[optB88-vdW] VFeGa, (110) film, about 10 Å thick: electronic density of states near the Fermi level (within about 0.2 eV) = 0.920 states/eV per atom